DFT results

[GGA-PBEsol] RuSn4 (Ccce): heat of formation = -0.09 eV atom⁻¹
[r²SCAN] CsCl-type TiCo: largest site-resolved magnetic moment = 1.40 μB, magnetization = 0.39 T, absolute value of the spin polarization at EF = 66 %, energy of the lowest non-ferromagnetic order relative to the ferromagnetic state = 83.8 meV per magnetic atom
[r2SCAN+U] Ag3V2O8 (P-1): largest site-resolved magnetic moment = 0.40 μB, magnetization = 0.00 T, energy of the lowest non-ferromagnetic order relative to the ferromagnetic state = -24 meV per magnetic atom
[r²SCAN] K2SrCdSb2 (Pmc21): incompressibility = 25 GPa